Crystal; Symmetry; System; Functional; Remark; Work function φ [eV]
SnSeTe; Pnma; (010) surface, 4.0 Å film; rev-vdW-DF2; -; 5.31
Ti₃CN₂; Cmcm; (110) face, 8.0 Å thin film; DFT-HSE06; -; 3.56
SrAuBi; P6̄m2; (112̄0) face, 9.5 Å thin film; DFT-PBEsol; -; 3.42
CrRh₂; Cmcm; (001) face, 10.5 Å thin film; DFT-PBEsol; -; 5.09
Au6Cu3Ga2; P-1; (100) surface, 13.7 Å film; DFT-PBEsol; doubtful: the cells may differ in a second way, such as a distortion that only some of them made, so their differences needn't come from the stated change; 4.78
NaReF₆; Fm3̄m; (001) face, 8.4 Å thin film; DFT-PBEsol; -; 5.87
BaCaZn; -; (100) thin film, roughly 14 angstroms thick, using the ordered phase's crystallographic axes; DFT-HSE06; -; 2.73
WRh₂; I4₁/amd; (101) face, 7.6 Å thin film; rev-vdW-DF2; -; 4.73